Computed values

formula, space group, case, theory, remark, result
Cu4Hf2Se5S, "Pm, #6", -, DFT-LDA, -, median energy of optical transitions 3.019 eV
RbTaF6, "R-3m, #166", -, DFT (r2SCAN), -, median energy of optical transitions 12.86 eV
Rb2TlCl5, "I4mm, #107", on the lattice of Cs2TlCl5, DFT (r2SCAN), -, median energy of optical transitions 9.012 eV
chalcopyrite CdGeP2, -, +1.6% biaxial strain in the (110) plane, HLE17, -, median energy of optical transitions 4.101 eV
CuGa4AlTe8, P-42m, -, DFT (r2SCAN), -, median energy of optical transitions 3.890 eV
K2SnSeTe, P21/m, -, MS2, -, median energy of optical transitions 3.173 eV
SO3, P21/c, +2% biaxial strain in the (001) plane, r2SCAN+D3(BJ), -, median energy of optical transitions 11.56 eV; E_strained − E_unstrained 0.780 meV per atom; ⟨σ∥⟩ (tension positive) 0.978 GPa
AgAlGeS4, "P1, #1", -, hybrid DFT (HSE06), -, median energy of optical transitions 6.876 eV
SbInO3, "Cm, #8", -, DFT (r2SCAN), -, median energy of optical transitions 7.263 eV
AgAuCl4, "C2/m, #12", -, rev-vdW-DF2, -, median energy of optical transitions 2.486 eV
CdZn3O4, "R-3m, #166", +2% biaxial strain in the (0001) plane, DFT (r2SCAN), -, median energy of optical transitions 7.397 eV; E_strained − E_unstrained 7.800 meV per atom; ⟨σ∥⟩ (tension positive) 5.669 GPa
HgZn5S5Se, "P3m1, #156", -2.4% uniaxial strain along [0001], DFT (PBEsol), -, median energy of optical transitions 5.640 eV; E_strained − E_unstrained 4.523 meV per atom; applied uniaxial stress (σ > 0 for tension) -2.726 GPa
CaBi2GeO6, R3, -, DFT (r2SCAN), -, median energy of optical transitions 6.533 eV
BaAg2SnSe3Te, P1, "-3% biaxial strain in the (001) plane, other dimensions held", DFT (r2SCAN), -, median energy of optical transitions 4.362 eV; E_strained − E_unstrained 12.53 meV per atom; ⟨σ∥⟩ (tension positive) -2.257 GPa
Mg2Zn2SSe3, "P-421m, #113", -, DFT-LDA, -, median energy of optical transitions 5.733 eV
Zr2N2Te, "Immm, #71", +2% biaxial strain in the (001) plane, AM05, -, median energy of optical transitions 3.557 eV
AgGaSeSO8, "C2/m, #12", C2/m order with 100% unlike pairs, DFT (r2SCAN), -, median energy of optical transitions 10.55 eV; energy relative to the Cm ordering -2.176 meV per atom
MgBe2S3, Cc, -, DFT (r2SCAN), -, median energy of optical transitions 7.771 eV
AgH4WNS4, "I-4, #82", -, r2SCAN+D3(BJ), -, median energy of optical transitions 5.000 eV
NaZrPO5, "C2/c, #15", -, DFT (r2SCAN), -, median energy of optical transitions 10.54 eV
Tl4CdHgSi2Se8, "P-42m, #111", on the lattice of Tl4CdHgSi2Te8, DFT (r2SCAN), -, median energy of optical transitions 4.383 eV
ZrSeTe, "I212121, #24", -0.5% uniaxial strain along [010], DFT (r2SCAN), -, median energy of optical transitions 3.827 eV
Kr, "P63/mmc, #194", -, MVS, -, median energy of optical transitions 14.67 eV
Mg2SnO3, P2/m, -, r2SCAN-L, -, median energy of optical transitions 2.454 eV
SiGe, "P-4m2, #115", -, DFT (PBEsol), -, median energy of optical transitions 3.486 eV
CsSrBi, "P4/nmm, #129", at 1 GPa, DFT (PBEsol), -, median energy of optical transitions 3.059 eV
ZnBiNO, "P4/nmm, #129", at 12 GPa, DFT (r2SCAN), -, median energy of optical transitions 4.881 eV
RbBrI6, "C2/m, #12", on the lattice of CsBrI6, DFT (PBEsol), doubtful, median energy of optical transitions 2.480 eV
Zr2Pd2InP, "I-42d, #122", +0.75% biaxial strain in the (100) plane, DFT (r2SCAN), -, median energy of optical transitions 2.657 eV; E_strained − E_unstrained 1.217 meV per atom; ⟨σ∥⟩ (tension positive) 1.318 GPa
BaAgSbO4, "P-42c, #112", -, DFT (PBEsol), -, median energy of optical transitions 6.875 eV
Sr2ZnF6, I4/mmm, -, hybrid DFT (HSE06), -, median energy of optical transitions 16.34 eV
Ta2O5, C2/m, -, DFT (PBEsol), -, median energy of optical transitions 7.035 eV